Compound	Space group	Case	Functional	Remark	Result
Ac2MnNiO6	C2/m	-	r2SCAN	-	maximum atom-resolved spin moment 2.791 Bohr magnetons
Nb5Mo4Al	P4/mmm, No. 123	(110) surface plane, 4.6 Å thick film	HSE03	doubtful: it includes the strain energy of another functional's geometry	surface energy per unit area 2.59 J/m^2